compound, system, method, remark, transition level above valence band of amorphous InGaZnO4 (0/-1) [eV]
C on O's site with added H near the interface of amorphous SiO2 on amorphous InGaZnO4, 2.2 Å into the amorphous InGaZnO4 from interface 2, r2SCAN, one site in one model; a metastable level in HSE06; the glass itself may hold the carrier; the same calculation in HSE06 missed its lab check, 1.49